{"compound": "N on O's site in amorphous In-Ga-Zn oxide (In:Ga:Zn = 2:3:1)", "system": "at an O site originally bonded to Ga at 1.83 Å, Ga at 1.87 Å, In at 2.16 Å", "method": "HISS", "remark": "a learned potential made the glass; not checked against measurements, and a related check on crystals missed; a single hole may be bound too weakly; one site in one model", "effective correlation energy U [eV]": 0.10}
{"compound": "an interstitial O2 molecule in amorphous In-Ga-Zn oxide (In:Ga:Zn = 1:4:1)", "system": "at a site beside a void where it rests at charge 0 as a triplet O2 molecule, with O bonded to no metal, and O bonded to no metal", "method": "HSE06 (relaxed in HSE06)", "remark": "a learned potential made the glass; not checked against measurements, and a related check on crystals missed; one site in one model", "effective correlation energy U [eV]": -0.51}
{"compound": "oxygen interstitial defect in amorphous In-Ga-Zn oxide of metal composition In:Ga:Zn = 5:1:3", "system": "at a site where it rests at charge 0 as a peroxide ion, with O bonded to Ga at 2.03 Å, Zn at 2.14 Å, In at 2.37 Å, and O bonded to Zn at 2.13 Å, Zn at 2.21 Å, In at 2.31 Å", "method": "HISS", "remark": "a learned potential made the glass; not checked against measurements, and a related check on crystals missed; a single hole may be bound too weakly; one site in one model", "effective correlation energy U [eV]": -0.52}
{"compound": "an O vacancy near the interface of amorphous Al2O3 on amorphous InGa3Zn2O8", "system": "3.1 Å into the amorphous Al2O3 from interface 2, at a site bonded to 3 Al", "method": "DFT-r2SCAN", "remark": "one site in one model; a lower structure may be missing; the same calculation in HSE06 missed its lab check", "effective correlation energy U (charge +1) [eV]": -0.73}